{"compound": "SrScCuTe3", "space_group": "Cmcm", "system": "(110) surface, 4.0 Å film", "method": "r²SCAN", "VBM depth below vacuum [eV]": 4.80}
{"compound": "CsLiHgF₆(112̄0) surface", "space_group": "P312, No. 149", "system": "t_film = 8.2 Å", "method": "GGA-PBEsol", "remark": "doubtful: the cells may differ in a second way, such as a distortion that only some of them made, so their differences needn't come from the stated change", "VBM depth below vacuum [eV]": 7.46}
{"compound": "LiMgCl₂Br", "space_group": "P2₁/m, No. 11", "method": "rVV10", "E_f [eV per atom]": -1.96}
{"compound": "ordered CuIn₀.₅Al₀.₅S₂", "space_group": "I4̄2m, No. 121", "method": "HSE06", "computed energy gap [eV]": 1.79}
{"compound": "MnPt7Si2", "space_group": "I4/mmm", "method": "r²SCAN", "remark": "not the ground state", "N(E) within ~0.2 eV of EF [states/eV per atom]": 0.406, "spin polarization near EF [%]": -6.35, "largest local spin magnetic moment μ_spin [Bohr magnetons]": 4.241}
{"compound": "WRh(110) surface", "space_group": "P4/mmm, No. 123", "system": "t_film = 11.6 Å", "method": "r²SCAN", "average nearest-neighbor distance [Å]": 2.667, "geometric slab thickness excluding atomic radii [Å]": 9.550, "separation of the closest pair of atoms [Å]": 2.615}
{"compound": "Co₆SiGe₂", "space_group": "P6̄2m, No. 189", "system": "Al_Ge center, site fraction 1/6", "method": "GGA-PBEsol", "remark": "doubtful", "total spin moment ms of the cell [Bohr magnetons]": 14.81}
{"compound": "Zr₅FePt₂(100) surface", "space_group": "Pbam, No. 55", "system": "t_film = 10.7 Å", "method": "HSE06", "N(E) within ~0.2 eV of EF [states/eV per atom]": 0.549}
{"compound": "Ti₂N (dititanium nitride)", "space_group": "P3̄m1, No. 164", "system": "neutral V_N center, cell size N_atoms = 27", "method": "r²SCAN", "N(E) within ~0.4 eV of EF [states/eV per atom]": 0.760}
{"compound": "Ti₃NbC₂N₂", "space_group": "R3m, No. 160", "system": "S_C center (next to 6 Ti), site fraction 1/8", "method": "r²SCAN", "energy of substitution [eV]": 0.17}
{"compound": "ordered Sn₀.₅Si₀.₄Ge₀.₁", "space_group": "Cm, No. 8", "method": "SevenNet-0 (machine-learned potential)", "E_f [eV per atom]": 0.12}
{"compound": "CuO (cupric oxide)", "space_group": "P4₂/mmc, No. 131", "system": "Ge_O center, 12.5% Ge doping", "method": "r²SCAN", "N(E) within ~0.4 eV of EF [states/eV per atom]": 0.479}